α-cristobalite SiO₂(101) with 4.9 single Si-OH groups per nm², etch step (*NH)2(*O)SiF + HF(g) + NH3(g) → (*NH)(*O)SiF2···*NH2 + NH3(g) (HF adding across the Si-N back bond, with NH3 as the proton's relay; NH in place of two of the site's O neighbours), 1.63 nm² cell
functional: r2SCAN+rVV10
remark: not checked against measurements; a proton is already shared or passed in the adsorbed state
total adsorption energy of both molecules before reaction, negative if bound: -1.54 eV